C6H6INO (P21); r²SCAN+D3(BJ) (remark: doubtful); electron effective mass m*: 4.81 m0
MnRu2Li (R-3m), at 6 GPa; PBEsol; total magnetic moment per atom: 0.0 μB/atom